DFT results

r²SCAN+rVV10 gives SnBa3S4 (Pm-3m) a formation energy per atom of -1.90 eV atom⁻¹.